{"compound": "monoclinic HfO2", "space_group": "P2_1/c, monoclinic", "system": "H_i-Ba_Hf associate, charge 0, spin 1/2, about C1 symmetry, nucleus: Hf with 7 O at 2.00 to 2.77 Å, 2.77 Å from the atom with the most spin", "method": "r2SCAN on HSE06 geometries", "remark": "this charge is never the stable one", "net spin on the atom (in its Voronoi cell) [electrons]": -0.008}
{"compound": "4H-SiC", "space_group": "P6_3mc, hexagonal", "system": "vanadium at the silicon position neighboring magnesium at the silicon position, 4H polytype, charge 0, spin 1/2, on the hexagonal site of Si and the quasi-cubic site of Si, about C1 symmetry, nucleus: C with 3 Si at 1.82 to 1.83 Å and 1 Mg at 2.08 Å, 3.43 Å from the atom with the most spin", "method": "r2SCAN on HSE06 geometries", "net spin on the atom (in its Voronoi cell) [electrons]": 0.159}